Calculated properties

Ni₅Ge (Cmmm, #65), (100)-oriented surface, 10.6 Å thick film
functional: MACE-MPA-0 (machine-learned potential)
surface energy γ: 2.34 J/m²